formula & case & method & remark & result \\
\hline
reaction NiCp2* → Ni(cyclo[CCHCHCHCH])(Cp)* + H* on Ni/Si-terminated NiSi(111) precovered with 1.9 (Cp) per nm² & 1.54 nm² cell & harmonic transition-state theory on optB88-vdW//rev-vdW-DF2 & the same calculation in rev-vdW-DF2 missed its lab check on clean surfaces' barriers; any barrier to entering the layer is left out; may be too fast, as any rise to the separated fragments isn't counted & base-10 logarithm of the reaction probability per incident gas molecule at 300 °C, if not blocked by the layer 0.0 \\
reaction Ru(PhEt)(chd)* → Ru(cyclo[CH2CHCHCHCHCH])(PhEt)* + H* on Ru(0001) precovered with 0.6 PhEt per nm² & 1.59 nm² cell, PhEt: ethylbenzene, chd: 1,3-cyclohexadiene & harmonic transition-state theory on RPBE//rev-vdW-DF2 & any barrier to entering the layer is left out; may be too fast, as any rise to the separated fragments isn't counted & base-10 logarithm of the reaction probability per incident gas molecule at 300 °C, if not blocked by the layer -15.7 \\
NH$_{3}$* → NH$_{2}$* + H* on Mo(110) precovered with 2.9 (CH$_{3}$)$_{3}$CN/nm² & 1.75 nm² cell & harmonic transition-state theory on rev-vdW-DF2 & this method missed its lab check on clean surfaces' barriers; any barrier to entering the layer is left out & base-10 logarithm of the reaction probability per incident gas molecule at 300 °C, if not blocked by the layer -1.1 \\
reaction Rh(acac)3* → Rh(acac)2* + acac* on Rh(111) precovered with 3.8 NH per nm² & 1.57 nm² cell, acac: acetylacetonate & harmonic transition-state theory on RPBE//rev-vdW-DF2 & any barrier to entering the layer is left out; only an estimate, as no saddle converged; may be too fast, as any rise to the separated fragments isn't counted & base-10 logarithm of the reaction probability per incident gas molecule at 300 °C, if not blocked by the layer -42.4 \\
reaction Cu(hfac)2* → Cu(CF3C(O)CC(CF3)O)(hfac)* + H* on Al-terminated θ-CuAl2(001) precovered with 0.5 hfac per nm² & 1.83 nm² cell, hfac: hexafluoroacetylacetonate & harmonic transition-state theory on r2SCAN+rVV10//rev-vdW-DF2 & the same calculation in rev-vdW-DF2 missed its lab check on clean surfaces' barriers; the surface itself rearranges; may be too fast, as any rise to the separated fragments isn't counted & base-10 logarithm of the reaction probability per incident gas molecule at 300 °C, if not blocked by the layer 0.0 \\
elementary step *NH$_{3}$ → *NH$_{2}$ + *H on Ir(111) in the presence of 1.2 adsorbed MeCp per nm² & 1.61 nm² cell & harmonic transition-state theory on optB88-vdW//rev-vdW-DF2 & the same calculation in rev-vdW-DF2 missed its lab check on clean surfaces' barriers; any barrier to entering the layer is left out & base-10 logarithm of the reaction probability per incident gas molecule at 300 °C, if not blocked by the layer -3.8 \\
reaction AlH2(EtCp)* → AlH2* + (EtCp)* on Al/Ir-terminated IrAl(110) & - & harmonic transition-state theory on RPBE//rev-vdW-DF2 & the path may rise further; only an estimate, as no saddle converged & reactive sticking coefficient at 300 °C (log10) 0.0 \\
reaction Ni(CO)4* → Ni(CO)3* + CO* on Al/Ni-terminated NiAl(110) precovered with 3.2 CH3 per nm² & 0.94 nm² cell & harmonic transition-state theory on rev-vdW-DF2 & this method missed its lab check on clean surfaces' barriers; may be too fast, as any rise to the separated fragments isn't counted & base-10 logarithm of the reaction probability per incident gas molecule at 300 °C, if not blocked by the layer 0.0 \\
dissociation of adsorbed MoO$_{2}$Cl$_{2}$ into adsorbed MoO$_{2}$Cl and Cl on O-covered, Si-terminated tetragonal MoSi$_{2}$(112) (12.1 O nm⁻²) & 1.24 nm² cell & harmonic transition-state theory on optB88-vdW//rev-vdW-DF2 & the same calculation in rev-vdW-DF2 missed its lab check on clean surfaces' barriers; the layer has a lower arrangement that the search missed; the saddle has no imaginary mode on a rigid slab; the surface itself rearranges; the layer rearranges into a higher form than its reference, and a lower one may exist; may include a further rebuilding of the surface; DFT didn't follow the whole path & base-10 logarithm of the reaction probability per incident gas molecule at 300 °C, if not blocked by the layer -17.2 \\
reaction Si3H8* → SiH3SiH2* + SiH3* on Si-terminated C54-TiSi2(111) precovered with 10.3 Cl per nm² & 1.36 nm² cell & harmonic transition-state theory on RPBE//rev-vdW-DF2 & the layer has a lower arrangement that the search missed; the saddle has no imaginary mode on a rigid slab; the surface itself rearranges; counts from the reactant's rearranged layer; the top may be too high, as its layer is in a higher form than the reactant's; may include a further rebuilding of the surface & base-10 logarithm of the reaction probability per incident gas molecule at 300 °C, if not blocked by the layer -38.1 \\
the reaction H2* → 2 H* on Al/Sc-terminated Al3Sc(111) precovered with 13.8 N per nm² & 1.16 nm² cell & harmonic transition-state theory on RPBE//rev-vdW-DF2 & the surface itself rearranges; counts from the reactant's rearranged layer; the layer is metastable & base-10 logarithm of the reaction probability per incident gas molecule at 300 °C, if not blocked by the layer -10.9 \\
SiCl$_{2}$I$_{2}$* ⟶ SiClI$_{2}$* + Cl* at the Si-terminated (011) facet of PtSi (lattice constants b < a < c) & - & harmonic transition-state theory on r2SCAN+rVV10//rev-vdW-DF2 & the same calculation in rev-vdW-DF2 missed its lab check on barriers; further bonds break past the saddle & reactive sticking coefficient at 300 °C (log10) -2.1 \\
reaction Ru(dmbd)(CO)3* → Ru(CH3C(CH)C(CH2)CH3)(CO)3* + H* on Ru/Si-terminated CsCl-type RuSi(110) precovered with 1.2 dmbd per nm² & 1.7 nm² cell, dmbd: 2,3-dimethylbutadiene & harmonic transition-state theory on RPBE//rev-vdW-DF2 & may be too fast, as any rise to the separated fragments isn't counted & base-10 logarithm of the reaction probability per incident gas molecule at 300 °C, if not blocked by the layer -22.4 \\